Calculated properties

formula; symmetry; case; functional; remark; result; observed
ordered BaHf₀.₁₂₅Ti₀.₈₇₅O₃; No. 107; -; BSE on r2SCAN; -; "oxygen K-edge XANES linear dichroic signal 1.13 Mb; energy of the first O K-edge peak below the conduction band minimum (BSE) 0.3 eV"; -
O7 Sr2 Ta2; No. 227; (211)-oriented surface; r2SCAN; -; ionization potential 5.20 eV; -
wurtzite-derived Mg2SbN3; Cmc21; -; strained cells' levels (r2SCAN, without spin-orbit coupling); -; hole deformation potential Ξh 3.1 eV; -
Ge1 O3 Pb1; No. 148; -; DD-RSH-CAM with spin-orbit coupling; -; calculated band gap Eg 4.91 eV; Ge1 O3 Pb1 (phase not stated): optical gap = 3.94 eV (powder, nanostructure, flower-like microstructures of nanorods 100-300 nm wide, optical absorption edge)
Mg1 O9 Sr3 Ta2; No. 164; -; r2SCAN; -; r2SCAN high-frequency relative permittivity 4.02; -
Cu1 Ge2 La1 Ni1; No. 129; -; r2SCAN; -; formation enthalpy -0.67 eV atom⁻¹; -
Nb5 O9 Sr2; No. 123; -; r2SCAN+rVV10, for the best-conducting or the mean polarisation; above a zero of ε1 at 0.90 eV that is too damped to count; energy of the first plasmon for the polarisation of highest conductivity or averaged over polarisations 13.41 eV; -
SrZnO2; Pnma; -; r2SCAN; -; formation enthalpy -2.33 eV atom⁻¹; -
TaMo; Cmmm; -; r2SCAN; -; net magnetization 0.00 μB per atom; -
Al7 Mg6; No. 166; -; isotropic Eliashberg theory in r2SCAN; -; isotropic Eliashberg Tc 0.4 K; -
stannite Cu₂HgGeTe₄; No. 121; -; HSE06; -; "calculated minimum vertical gap between the valence and conduction bands 0.37 eV; calculated Eg^SOC 0.12 eV"; -
Hf3 Si2; No. 127; (310)-oriented surface; r2SCAN; -; work function φ 3.93 eV; -
In1 Nb3 O9; No. 9; -; r2SCAN; -; net magnetization 0.00 μB per atom; -
Al1 Ge3 Y2; No. 62; -; PBEsol; -; volume per atom 20.4 Å³ per atom; -
Al6 Co1 Cu3; No. 156; -; phonons alone in r2SCAN, at 300 K; -; "electron λ_mfp (300 K, r2SCAN, any SOC correction applied) 29.5 nm; phonon-limited electrical resistivity at room temperature 6.41 μΩ-cm"; -
Ag1 Ca1 In4; No. 63; -; linear response in r2SCAN; -; electron-phonon mass enhancement parameter λ 0.49; -